Task: estimate the r2SCAN meta-GGA result for BiSb3S3Te3 (Imm2) (at 2 GPa).
Answer: mean atomic volume 27.0 Å^3/atom

Q: What does DFT (PBEsol) give for the titanium tin phosphide Ti$_{2}$SnP (P6$_{3}$/mmc)?
A: The R at 589 nm is 49.64 %, the refractive index at 589 nm is 3.331, the extinction coefficient at 589 nm is 2.775, the refractive index at 193 nm is 1.096 and the extinction coefficient at 193 nm is 2.379.

Q: What does evGW@r2SCAN give for PtGe$_{2}$O$_{4}$ (P2$_{1}$/c)?
A: The computed electronic band gap is 1.83 eV.

Task: estimate the r2SCAN meta-GGA result for Ga$_{4}$BN$_{4}$Sb (R3m).
Answer: average DOS within approximately ±0.2 eV of the Fermi level 0.077 states/eV per atom